Computed values

According to r2SCAN, a neutral Sr vacancy in SrMgPt2Si2 (P-3m1) (54-atom cell) has a mean outward shift of the defect site's first shell of neighbours of 0.013 Å and a largest shift of a host atom of 0.085 Å.

At the PBEsol level, neutral Ni on the Ga site (Ni(Ga)) in Co2Fe2Ga2IrNi (P-4m2) (32-atom cell) shows a mean outward shift of the defect site's first shell of neighbours of -0.034 Å and a largest shift of a host atom of 0.087 Å.

According to r2SCAN, a neutral Ta vacancy in Ta2W5Mo (Pbam) (32-atom cell) has a mean outward shift of the defect site's first shell of neighbours of -0.046 Å and a largest shift of a host atom of 0.050 Å.

At the r2SCAN level, a neutral Ga vacancy (V(Ga)) in Heusler Fe2GaTi (32-atom cell) (remark: doubtful) shows a mean outward shift of the defect site's first shell of neighbours of -0.292 Å and a largest shift of a host atom of 0.292 Å.